DFT results

According to MGGAC, ordered CaZnSi₀.₅Ge₀.₅ (P6̄m2) has an electronic DOS in a window of about ±0.2 eV centered on the Fermi energy of 0.140 states/eV per atom.
According to r2SCAN+SOC, Sc₅Pd₂Au (I4/mcm) has an electronic DOS in a window of about ±0.4 eV centered on the Fermi energy of 1.029 states/eV per atom.
According to HISS, the (100) surface plane of Ba₂ZnAsSb (P2₁/m) (14.9 Å film) (remark: doubtful: it includes the strain energy of another functional's geometry) has a surface energy of 0.30 J m⁻².
At the r2SCAN+D3(BJ)-ATM level, Re substituting for Se (site 1 of 3) in HfSe3 (P21/m) (1 in 24) shows a calculated energy gap between occupied and unoccupied states of 0.000 eV.
At the rVV10 level, CrIr₃ (P6₃/mmc) shows an electronic DOS in a window of about ±0.4 eV centered on the Fermi energy of 0.855 states/eV per atom, an electron spin polarization in an energy window around E_F of 18.38 % and a highest spin moment of any atom of 0.681 Bohr magnetons.
According to HISS, a neutral vacant N site (VN) in Ta₅MoN₆ (P6̄) (36-atom cell) has an electronic DOS in a window of about ±0.4 eV centered on the Fermi energy of 0.156 states/eV per atom.
At the r2SCAN level, Ir substituting for Nb (IrNb) in Nb₃S₄ (P6₃/m) (1 in 12) shows a length of lattice vector a of 9.685 Å, a c-axis lattice parameter of 3.387 Å, a ⟨d⟩ from the doped site to its 8 NNs of 2.629 Å and a volumetric strain based on volume per atom of 0.715 %.
At the r2SCAN level, La₃Pt₄Ge₂ (C2/m) shows a cell volume per atom of 22.9 Å³ per atom.
According to r2SCAN+rVV10, the (112̄0) surface plane of Pd₂NiGe₄ (R3̄m) (9.6 Å film) has a calculated band-gap energy of 0.00 eV.
According to PBEsol, the (110) surface plane of RhPd₄Ni₄ (I4/mmm) (11.2 Å film) has an electronic DOS in a window of about ±0.2 eV centered on the Fermi energy of 1.481 states/eV per atom, an electron spin polarization in an energy window around E_F of -55.10 % and a highest spin moment of any atom of 0.918 Bohr magnetons.
According to r2SCAN, Si substituting for Ge (SiGe) in MgLa₂GeO₆ (R3̄) (1 in 4) has a length of lattice vector a of 5.490 Å, a c-axis lattice parameter of 13.29 Å, a ⟨d⟩ from the doped site to its 6 NNs of 1.809 Å and a volumetric strain based on volume per atom of -1.409 %.
According to MACE-MPA-0 (machine-learned potential), a neutral vacant Ge site (VGe) (site 3 of 7) in ordered Sn₀.₄₃₇₅Ge₀.₄₃₇₅Si₀.₁₂₅ (P3m1) (48-atom cell, from the pure elements) has a defect formation enthalpy ΔH_f of 0.99 eV.
According to PBEsol, P substituting for N (site 1 of 2) in HfNb4MoN6 (R3) (1 in 24) has an electronic DOS in a window of about ±0.4 eV centered on the Fermi energy of 0.241 states/eV per atom.
At the r2SCAN level, Mn substituting for Co (MnCo) (next to 9 Co and 3 Ir) in IrCo₅ (P6̄2m) (1 in 30) shows a ΔE_sub of 0.15 eV.
According to LDA, the (0001) surface plane of Cu₃Si (P6₃/mmc) (4.1 Å film) has an electron work function of 5.02 eV.
According to r2SCAN+SOC, Mo substituting for W in HfW4O12 (I4/mmm) (1 in 16) (remark: doubtful: it includes the strain energy of another functional's geometry) has a ΔE_sub of 0.18 eV.